Crystal & Space group & Method & Result \\
\hline
Al1 As1 Ga2 In3 N5 & Cm & r²SCAN & avg. distance from Ga to its 3 NNs 2.057 Å; avg. distance from Al to its 3 NNs 1.991 Å \\
ordered YCdAl0.75Ga0.25 & Imm2 & r²SCAN & avg. distance from Ga to its 3 NNs 2.695 Å \\